Heusler Au2InY [Fm-3m], (110) surface plane, 4.9 Å thick layer / hybrid DFT (HSE06) / work function 3.96 eV
YbZn11 [I41/amd] / HISS / density of states within about 0.4 eV of the Fermi level 0.161 states/eV per atom
AgCu3Ni [Cm] / mBEEF / net moment 0.09 μB per atom
Ge4MoNbSi8W4 [Amm2] / SevenNet-0 (machine-learned potential) / bulk modulus 189 GPa
AuH2Li [R-3m] / hybrid DFT (HSE06) / lattice constant a 3.230 Å / lattice constant c 14.36 Å / density 7.905 g/cm³ / mean distance to the nearest neighbour 1.737 Å / shortest distance between two atoms 1.647 Å
Au2Ho [I4/mmm], (100) surface plane, 3.7 Å thick layer / PBEsol+SOC / surface energy 1.38 J/m²
MoTi [Pmmn] / EAM (force field) / volume 16.5 Å³ per atom
AlI4Tl [P2_1/c], neutral Va_I (site 1 of 4), supercell of 24 atoms / DFT (r2SCAN) / net spin moment of the cell 1 μB / largest spin moment on one atom 0.307 μB